DFT results

SnGdI8O23Cl in P1 / rev-vdW-DF2 / computed band gap: 2.42 eV
AgCa2N(001) surface in Cmcm / r2SCAN (remark: on (001), N next to Ca, H to Ca and N) / r2SCAN activation energy for dissociation of adsorbed NH3: 0.33 eV / DFT-r2SCAN transition-state energy for bond cleavage in NH3: -0.4 eV
Na6HfSn2S9 in C2/m / r2SCAN+rVV10 / E_f: -1.28 eV/atom
TiMo4C5 in Amm2 / a learned potential, on a structure that the potential relaxed and DFT didn't / mean atomic volume of the structure optimised with a machine-learned potential and not with DFT: 10.28 Å^3/atom / MLIP formation energy (MLIP-relaxed structure, no DFT relaxation): -0.127 eV/atom / MLIP energy above competing phases (MLIP-relaxed structure, no DFT relaxation): 220 meV/atom